Simulation summary

| formula | space group | system | functional | remark | energy of substitution [eV] |
|---|---|---|---|---|---|
| VMoC | Pca2₁ | point defect S_C, on 1 of 8 sublattice sites | GGA-PBEsol | - | 1.07 |
| Ga₈P₇As | Fmm2 | point defect Sb_P (site 3 of 3), on 1 of 14 sublattice sites | r²SCAN | - | 1.09 |
| monoclinic Ba₂BiTaO₆ | - | point defect Cr_Bi, on 1 of 4 sublattice sites | r²SCAN+rVV10 | - | -2.40 |
| Cs₂CaMnF₆ | Fm3̄m | point defect Cl_F, on 1 of 18 sublattice sites | r²SCAN | - | 2.53 |
| δ-elemental chromium | - | point defect Ti_Cr (14-fold site), on 1 of 32 sublattice sites | r²SCAN | - | 0.28 |
| In₃Ga₂As₃Sb₂ | F222 | point defect Ge_Ga, on 1 of 6 sublattice sites | HSE | - | 1.28 |
| LaAuO | P4/nmm | Zn substituting for Au, 1 in 16 | r²SCAN | - | 0.68 |
| Si₆CSn₄Ge | P1 | point defect As_Sn (site 2 of 4), on 1 of 12 sublattice sites | PET-OMAD-S (machine-learned potential) | - | 0.17 |
| RhSbSe | P213 | Pb substituting for Sb, 1 in 16 | PET-OMAD-S (machine-learned potential) | - | 0.83 |
| Ba₂Pt₃CuGe₄ | C222 | point defect Al_Pt (4-fold site), on 1 of 9 sublattice sites | MACE-MPA-0 (machine-learned potential) | - | 0.51 |
| AuSiAs | P1 | Sn substituting for Si (site 2 of 2), 1 in 12 | mBEEF | doubtful: it includes the strain energy of another functional's geometry | 0.29 |
| half-Heusler TmPtSb | - | point defect Zr_Tm, on 1 of 8 sublattice sites | MACE-MPA-0 (machine-learned potential) | - | 0.66 |
| W₆IrCo | Pm3̄ | point defect In_Ir, on 1 of 4 sublattice sites | MACE-MPA-0 (machine-learned potential) | - | 2.05 |
| wolframite-type MgMoO4 | P2/c | Pb substituting for Mg, 1 in 4 | HSE | - | 4.66 |
| NbSe2 | P-6m2 | Ir substituting for Nb (site 1 of 3), 1 in 12 | PET-MAD-S 1.6 (machine-learned potential) | doubtful: it includes the strain energy of another functional's geometry | 2.48 |
| MgCd₂ZnO₄ | C2/m | point defect In_Cd, on 1 of 8 sublattice sites | GGA-PBEsol | - | -0.27 |
| Ca2YAu2AgIn3 | Cm | Hf substituting for Ca, 1 in 6 | AM05 | doubtful: it includes the strain energy of another functional's geometry | 0.77 |
| silicon(IV) selenide | P2₁/c | point defect Be_Si (site 2 of 2), on 1 of 8 sublattice sites | LDA | doubtful: it includes the strain energy of another functional's geometry | 0.96 |
| MoRh3Al2 | P4/mmm | Fe substituting for Rh (13-fold site), 1 in 12 | r²SCAN+rVV10 | - | 1.30 |
| Ru2Al3 | I4/mmm | Li substituting for Ru, 1 in 18 | optB88-vdW | doubtful: it includes the strain energy of another functional's geometry | 1.14 |
| SrCuInS3 | Cmcm | Br substituting for S (5-fold site), 1 in 18 | AM05 | doubtful: it includes the strain energy of another functional's geometry | -0.01 |
| Ta₄Ir₅ | I4/mmm | point defect Pd_Ir (next to 6 Ir and 6 Ta), on 1 of 15 sublattice sites | r²SCAN+rVV10 | - | 0.94 |
| Ta₄ZnC₂P | P6̄m2 | point defect Ga_Zn, on 1 of 4 sublattice sites | WC | doubtful: it includes the strain energy of another functional's geometry | -0.73 |
| Hf3NbS8 | P-3m1 | P substituting for S (site 3 of 4), 1 in 24 | HSE06+D3(BJ) | - | 3.32 |